At the PBEsol level, the band of the Si-O stretch of O bonded to B and Si (mixed with the bend of OH bonded to Si; motion of the slab's own bonds; one mode per cell) at the reacting site after the step O-H* + BCl3 → O-BCl2* + HCl on α-cristobalite SiO2(101) with 4.9 single silanols per nm² (1.6 nm² cell) (remark: not checked against measurements; the product may have lower forms; rough, from few k-points) shows a sum of the two in-plane components of the infrared intensity per cell of 230 km/mol.